{"formula": "NaMgBO3", "sg": "C2/c", "case": "-1% uniaxial strain along [100]", "xc": "PBE", "static dielectric constant": 9}
{"formula": "orthorhombic CaMgF₄", "sg": "Cmmm, orthorhombic", "case": "+3.6% strain applied along the [100] axis", "xc": "PBE", "static dielectric constant": 6}
{"formula": "2H-AgAlO₂", "case": "+3% (0001) biaxial strain", "xc": "PBEsol", "static dielectric constant": 10}
{"formula": "α-LiAlO2", "sg": "R-3m", "case": "+1.2% biaxial strain in the (0001) plane", "xc": "PBEsol", "static dielectric constant": 12}
{"formula": "PbF2", "sg": "Fm-3m", "case": "+3% biaxial strain in the (111) plane", "measured": "unstrained PbF2 (cubic, Fm-3m): static permittivity 29.3", "xc": "BLYP", "static dielectric constant": 59}
{"formula": "NaLuO2", "sg": "I41/amd", "case": "+2.25% biaxial strain in the (001) plane", "xc": "PBE", "remark": "doubtful", "static dielectric constant": 29}
{"formula": "tetragonal BaSe₃", "sg": "P-42₁m, tetragonal", "case": "-1.5% strain applied along the [100] axis", "xc": "PBEsol", "remark": "doubtful", "static dielectric constant": 16}
{"formula": "Ga6P5As", "sg": "P3m1", "xc": "PBEsol", "remark": "doubtful", "static dielectric constant": 13}
{"formula": "SnSiO4", "sg": "Cmmm", "xc": "LDA", "static dielectric constant": 13}
{"formula": "Sn3MgO4", "sg": "Amm2", "case": "-0.8% biaxial strain in the (001) plane", "xc": "PBE+D3(BJ)", "static dielectric constant": 15}
{"formula": "orthorhombic GaAl₅Sb₆", "sg": "Pmm2, orthorhombic", "xc": "r²SCAN", "static dielectric constant": 12}
{"formula": "rhombohedral LiNbWO₆", "sg": "R3, rhombohedral", "xc": "PBE", "static dielectric constant": 44}